InSiS3 (space group P-31m) / r2SCAN+rVV10 / exfoliation energy per unit area: 15.6 meV/Å^2 / exfoliation energy E_exf: 52 meV/atom / exfoliation energy relative to a lower-energy bulk stacking: 16.6 meV/Å^2 / monolayer ionization potential: 6.61 eV
GdSbBr6 (space group C2) / r2SCAN+rVV10 / exfoliation energy per unit area: 10.6 meV/Å^2 / exfoliation energy E_exf: 58 meV/atom / monolayer ionization potential: 7.02 eV
Bi2Sn2Te5 (space group P-3m1) / r2SCAN+rVV10 / exfoliation energy per unit area: 19.1 meV/Å^2 / exfoliation energy E_exf: 36 meV/atom / monolayer ionization potential: 5.08 eV
TiTaS4 (space group C2/m) / r2SCAN+rVV10 / exfoliation energy per unit area: 22.3 meV/Å^2 / exfoliation energy E_exf: 74 meV/atom / monolayer density of states at the Fermi level: 0.36 per eV per atom / single-layer work function Φ: 5.44 eV / monolayer thickness excluding van der Waals radii: 2.97 Å
Sc3SeBr7 (space group P3m1) / r2SCAN+rVV10 / exfoliation energy per unit area: 12.9 meV/Å^2 / exfoliation energy E_exf: 59 meV/atom / vacuum level shift ΔE_vac across the layer: 0.21 eV / monolayer thickness excluding van der Waals radii: 3.10 Å / monolayer strain on release from the crystal: 0.2 %
Ta2VTe6 (space group C2/m) / r2SCAN+rVV10 / exfoliation energy per unit area: 22.4 meV/Å^2 / exfoliation energy E_exf: 92 meV/atom / monolayer density of states at the Fermi level: 0.35 per eV per atom / single-layer work function Φ: 4.85 eV / monolayer thickness excluding van der Waals radii: 3.65 Å
HfSe2S (space group P2_1/m) / r2SCAN+rVV10 / exfoliation energy per unit area: 21.7 meV/Å^2 / exfoliation energy E_exf: 52 meV/atom / monolayer ionization potential: 5.76 eV
MnHCl4 (space group C2/c) / r2SCAN+U+rVV10 / exfoliation energy per unit area: 5.6 meV/Å^2 / exfoliation energy E_exf: 16 meV/atom / exfoliation energy relative to a lower-energy bulk stacking: 13.8 meV/Å^2 / monolayer ionization potential: 7.83 eV / electron affinity of the monolayer: 7.03 eV
CsK2O (space group P-1) / r2SCAN+rVV10 / exfoliation energy per unit area: 15.8 meV/Å^2 / exfoliation energy E_exf: 90 meV/atom / monolayer density of states at the Fermi level: 0.60 per eV per atom / single-layer work function Φ: 2.25 eV / monolayer thickness excluding van der Waals radii: 3.42 Å
TlAsO3 (space group R-3) / r2SCAN+rVV10 / exfoliation energy per unit area: 15.2 meV/Å^2 / exfoliation energy E_exf: 31 meV/atom / monolayer ionization potential: 5.95 eV
CaHg2Cl6 (space group P-1) / r2SCAN+rVV10 / exfoliation energy per unit area: 24.2 meV/Å^2 / exfoliation energy E_exf: 70 meV/atom / monolayer ionization potential: 7.97 eV / electron affinity of the monolayer: 4.37 eV
AuNpO2(TeO3)2 (space group C2/m) / r2SCAN+rVV10 / exfoliation energy per unit area: 48.0 meV/Å^2 / exfoliation energy E_exf: 137 meV/atom / monolayer ionization potential: 4.65 eV / electron affinity of the monolayer: 4.56 eV
Ge5As2Te8 (space group P-3m1) / r2SCAN+rVV10 / exfoliation energy per unit area: 21.7 meV/Å^2 / exfoliation energy E_exf: 22 meV/atom / monolayer ionization potential: 4.40 eV
Tb(NO3)3 (space group P2_1/c) / r2SCAN+rVV10 (remark: 4f levels left out) / exfoliation energy per unit area: 15.3 meV/Å^2 / exfoliation energy E_exf: 17 meV/atom / monolayer ionization potential: 8.60 eV / electron affinity of the monolayer: 4.68 eV / monolayer thickness excluding van der Waals radii: 9.56 Å
PbZrO3 (space group R-3) / r2SCAN+rVV10 / exfoliation energy per unit area: 20.0 meV/Å^2 / exfoliation energy E_exf: 54 meV/atom / monolayer ionization potential: 5.35 eV
LuTe3 (space group Cmcm) / r2SCAN+rVV10 / exfoliation energy per unit area: 24.1 meV/Å^2 / exfoliation energy E_exf: 55 meV/atom / monolayer density of states at the Fermi level: 0.19 per eV per atom / single-layer work function Φ: 4.89 eV / monolayer thickness excluding van der Waals radii: 8.94 Å
BaCaIrGa (space group R3m) / r2SCAN+rVV10 / exfoliation energy per unit area: 37.2 meV/Å^2 / exfoliation energy E_exf: 150 meV/atom / vacuum level shift ΔE_vac across the layer: 0.17 eV / monolayer thickness excluding van der Waals radii: 3.84 Å / monolayer strain on release from the crystal: 1.1 %
CoPt3O8 (space group R-3m) / r2SCAN+rVV10 / exfoliation energy per unit area: 25.6 meV/Å^2 / exfoliation energy E_exf: 68 meV/atom / exfoliation energy relative to a lower-energy bulk stacking: 27.6 meV/Å^2
Nb3SIBr3Cl3 (space group P3m1) / r2SCAN+rVV10 / exfoliation energy per unit area: 16.5 meV/Å^2 / exfoliation energy E_exf: 66 meV/atom / vacuum level shift ΔE_vac across the layer: 0.82 eV / monolayer thickness excluding van der Waals radii: 3.44 Å / monolayer strain on release from the crystal: 0.0 %
Ba4PtCu (space group P2/m) / r2SCAN+rVV10 / exfoliation energy per unit area: 30.7 meV/Å^2 / exfoliation energy E_exf: 188 meV/atom / monolayer density of states at the Fermi level: 0.82 per eV per atom / single-layer work function Φ: 2.55 eV / monolayer thickness excluding van der Waals radii: 3.32 Å
YO(NO3) (space group Pcca) / r2SCAN+rVV10 / exfoliation energy per unit area: 21.4 meV/Å^2 / exfoliation energy E_exf: 27 meV/atom / monolayer ionization potential: 8.26 eV / electron affinity of the monolayer: 4.75 eV
BiSe2 (space group C2/m) / r2SCAN+rVV10 / exfoliation energy per unit area: 21.2 meV/Å^2 / exfoliation energy E_exf: 120 meV/atom / exfoliation energy of the unrelaxed monolayer: 25.4 meV/Å^2
CaZn2Cl6 (space group C2/m) / r2SCAN+rVV10 / exfoliation energy per unit area: 10.9 meV/Å^2 / exfoliation energy E_exf: 29 meV/atom / exfoliation energy relative to a lower-energy bulk stacking: 12.7 meV/Å^2 / monolayer ionization potential: 7.97 eV
BiTeCl (space group P63mc) / r2SCAN+rVV10 / exfoliation energy per unit area: 16.1 meV/Å^2 / exfoliation energy E_exf: 84 meV/atom / vacuum level shift ΔE_vac across the layer: 0.96 eV / monolayer thickness excluding van der Waals radii: 3.37 Å